First-principles data

1. VReP2 (space group P-3m1): DFT (r2SCAN) density 9.189 g/cm³, mean distance to the nearest neighbour 2.385 Å, lattice constant a 3.167 Å, lattice constant c 6.223 Å, mean distance from the Re site to its 6 nearest neighbours 2.433 Å
2. monoclinic Zn4Se2STe (space group Pm, No. 6): DFT (r2SCAN) density 5.153 g/cm³, mean distance to the nearest neighbour 2.418 Å, lattice constant a 6.620 Å, lattice constant b 4.037 Å, lattice constant c 6.983 Å, β of the conventional cell 90.00 °
3. rhombohedral LiICl2 (space group R-3m, No. 166): hybrid DFT (HSE06) density 2.178 g/cm³, mean distance to the nearest neighbour 2.300 Å, lattice constant a 7.539 Å, lattice constant c 9.514 Å, mean distance from the Li site to its 14 nearest neighbours 4.212 Å
4. cubic Zn2Ge (space group Fm-3m, No. 225): DFT (r2SCAN) density 6.375 g/cm³, mean distance to the nearest neighbour 2.582 Å, lattice constant a 5.962 Å, mean distance from the Ge site to its 8 nearest neighbours 2.582 Å
5. monoclinic Ac4N2Se2O (space group Cm, No. 8): DFT-PBEsol density 7.355 g/cm³, mean distance to the nearest neighbour 2.569 Å, lattice constant a 14.38 Å, lattice constant b 4.178 Å, lattice constant c 9.973 Å, β of the conventional cell 123.2 °
6. tetragonal Pb2GeTe2F2 (space group P-4m2, No. 115): hybrid DFT (HSE06) density 7.131 g/cm³, mean distance to the nearest neighbour 2.701 Å, lattice constant a 4.220 Å, lattice constant c 10.20 Å, mean distance from the Pb site to its 4 nearest neighbours 2.571 Å
7. orthorhombic Al3Nb5 (space group Cmmm, No. 65): DFT (r2SCAN) density 6.621 g/cm³, mean distance to the nearest neighbour 2.811 Å, lattice constant a 8.623 Å, lattice constant b 8.774 Å, lattice constant c 3.616 Å, mean distance from the Al site to its 12 nearest neighbours 2.908 Å
8. galena (lead sulphide), +3% uniaxial strain along [110]: r2SCAN+rVV10 density 7.501 g/cm³, mean distance to the nearest neighbour 2.966 Å, shortest distance from S to its first shell of neighbours 2.966 Å, longest distance from S to its first shell of neighbours 2.990 Å, mean transverse strain -0.963 %; vs experimental value: unstrained PbS (Fm-3m): density = 7.5 g/cm³ (300 K)
9. trigonal GaIn5Sb5As (space group P3m1, No. 156): DFT (r2SCAN) density 5.558 g/cm³, mean distance to the nearest neighbour 2.743 Å, lattice constant a 4.537 Å, lattice constant c 22.24 Å, mean distance from the Sb site to its 4 nearest neighbours 2.794 Å
10. orthorhombic gallium orthotantalate (space group Pnc2, No. 30): hybrid DFT (HSE06) density 8.197 g/cm³, mean distance to the nearest neighbour 1.926 Å, lattice constant a 4.936 Å, lattice constant b 4.634 Å, lattice constant c 5.574 Å, mean distance from Ga to its 2 nearest neighbours 1.958 Å
11. Sr6As3I2Cl (space group C2/m): DFT (r2SCAN) density 4.140 g/cm³, mean distance to the nearest neighbour 3.158 Å, lattice constant a 7.945 Å, lattice constant b 13.76 Å, lattice constant c 8.075 Å, β of the conventional cell 109.1 °
12. CsNa2InCl6 (space group R3): hybrid DFT (HSE06) density 2.838 g/cm³, mean distance to the nearest neighbour 2.673 Å, lattice constant a 7.202 Å, lattice constant c 19.79 Å, mean distance from the Na site to its 6 nearest neighbours 2.881 Å